Computed values

Formula	Space group	System	Theory	Lattice parameter a [Å]	c-axis lattice parameter [Å]	Volumetric mass density [g/cm^3]	⟨d_NN⟩ [Å]	d_min(Ta–first shell) [Å]	Largest Ta–ligand distance in the first coordination shell [Å]
hexagonal Ta2V3Si	P6_3/mmc, no. 194	ε_biax = +4.5% in the (0001) plane	r²SCAN	5.143	8.017	9.817	2.618	2.874	3.126